Calculated properties

## AuSrCl [Pnma]
r2SCAN+rVV10 results
volume: 26.5 Å³/atom

## NaCu3O2 [Ibam]
DFT (r2SCAN) results
formation energy: -0.77 eV/atom

## BaRuPF [P4/nmm]
DFT (PBE) results
formation energy: -2.04 eV/atom

## spinel Al2MgSe4
HSEsol results
formation energy: -1.12 eV/atom

## PbHfO3 (lead hafnium oxide) [R-3]
DFT (PBE) results
density: 7.54 g/cm³
energy above competing phases: 23 meV/atom
cohesive energy: 6.24 eV/atom

## CuBS2 [Pmc21]
DFT (r2SCAN) results
formation energy: -0.40 eV/atom

## FeCuCs2O4 [I-4]
r2SCAN+U results
magnetic moment: 0.38 μB/atom

## Al3C2N3 [R3m]
DFT (PBE) results
density: 3.21 g/cm³
energy above competing phases: 780 meV/atom
cohesive energy: 5.48 eV/atom

## TlAl3Te5 [Cmc21]
the learned potential PET-MAD, at its own relaxed structure and not DFT's results
volume in a learned potential, at its own relaxed structure: 36.54 Å³ per atom
formation energy in a learned potential, at its own relaxed structures: -0.558 eV per atom
energy above rivals in a learned potential, at its own relaxed structures: 23 meV per atom

## Sr2PaCmO6 [P21/c]
hybrid DFT (HSE06) results
calculated band gap: 4.58 eV

## FeMnBa2O6 [R-3m]
DFT (r2SCAN) results
formation energy: -2.44 eV/atom

## FeH2 (ferrous hydride) [I4/mmm]
DFT (r2SCAN) results
magnetic moment: 0.00 μB/atom

## ZrLaSb [I4/mmm]
DFT (r2SCAN) results
density: 6.88 g/cm³
energy above competing phases: 71 meV/atom
cohesive energy: 5.01 eV/atom
states at Fermi level: 0.78 per eV per atom

## IrSi3P3 [Cm]
DFT (r2SCAN) results
formation energy: -0.53 eV/atom

## Re2V [P-3m1], treated as non-magnetic
DFT (r2SCAN) results
volume: 14.2 Å³/atom

## Ti3SnH [Pm-3m]
DFT (r2SCAN) results
formation energy: -0.44 eV/atom